According to ωB97M-V//ωB97X-D3(BJ), the protonolysis reaction Sn(CH₃O)(CH₃)₃(g) + CH₃OH(g) → Sn(CH₃O)₂(CH₃)₂(g) + CH₄(g) has an enthalpy change of the reaction at 298 K of -55.3 kJ mol⁻¹, a molar Gibbs energy change on reaction at 100 °C and a pressure of 1 bar of -45.3 kJ mol⁻¹, a molar Gibbs energy change on reaction at 200 °C and a pressure of 1 bar of -42.0 kJ mol⁻¹, a molar Gibbs energy change on reaction at 300 °C and a pressure of 1 bar of -38.5 kJ mol⁻¹ and a molar Gibbs energy change on reaction at 400 °C and a pressure of 1 bar of -34.9 kJ mol⁻¹.
At the r2SCAN with HSE06 band edges level, a titanium interstitial (Tiᵢ) in ordered Hf₀.₅Zr₀.₅O₂ (No. 2) (atomically ordered alloy) (remark: a lower state may be missing; less sure for a partly filled d or f shell; a charge may not be stable; the carriers may be the host's own; the host's gap may be too narrow) shows a (-/2-) level relative to the valence band maximum of 5.13 eV and a (-/2-) level's depth below the conduction band minimum of 0.25 eV.
According to hybrid DFT (HSE06), N on O's site near the interface of amorphous SiO2 on amorphous InGaZnO4 (model 2) (1.5 Å into the amorphous InGaZnO4 from interface 1) (remark: one site in one model; a metastable level; a nearby site is lower; a lower state of another sort isn't counted; includes a wider rearrangement of the stack; an unsure charge correction; this method missed its lab check) has a +3/+2 trap level above the valence band edge of amorphous InGaZnO₄ of 1.16 eV.
At the level of a mean-field microkinetic model on r2SCAN+rVV10//rev-vdW-DF2 (worse than guessing on published processes), an ALD cycle of NiCp2 then N₂H₄ depositing Ni thermally on Ni(111) (doses: 10 Pa for 2 s then 100 Pa for 10 s, with 5 s purges) (remark: this model missed its lab check; the model has no sink for the precursor's carbon, so any that stays limits growth; saturation is unsure, as dense layers rebuild the surface; self-limited growth) shows a net growth per cycle (GPC) of Ni at 400 °C of 1.7 atoms/nm².